crystal; space group; system; method; remark; result
rhombohedral PdCoRh2Sc4; R-3m; -; HISS; doubtful: a missing or small moment may come from starting with too little spin, or none; density of states within about 0.4 eV of the Fermi energy 0.431 states/eV per atom
tetragonal Al4NiPtCu2; P4/mmm; -; PBEsol; -; "density of states within about 0.4 eV of the Fermi energy 0.235 states/eV per atom; G_H 56.89 GPa; Young's modulus (Voigt–Reuss–Hill average) 152.8 GPa; elastic constant C11 195.7 GPa; elastic constant C12 145.3 GPa; elastic constant C13 147.9 GPa"
rhombohedral Nb3ZrMg4N8; R-3m; substitutional lead on the niobium site, 1 in 6; HSE12s; -; density of states within about 0.4 eV of the Fermi energy 0.207 states/eV per atom
tetragonal BiAlLa6; P4/mmm; -; PBEsol; -; density of states within about 0.4 eV of the Fermi energy 1.196 states/eV per atom
Ge2C; I41/amd; -; vdW-DF-cx; -; density of states within about 0.4 eV of the Fermi energy 0.131 states/eV per atom
cubic RuHfSb; F-43m; -; r2SCAN; -; density of states within about 0.4 eV of the Fermi energy 1.000 states/eV per atom
tetragonal AlPd6Hf; P4/mmm; -; PBEsol; -; density of states within about 0.4 eV of the Fermi energy 0.467 states/eV per atom
hexagonal Pd2ZrSb; P63/mmc; neutral vacant zirconium site, 32-atom cell; rev-vdW-DF2; -; density of states within about 0.4 eV of the Fermi energy 0.589 states/eV per atom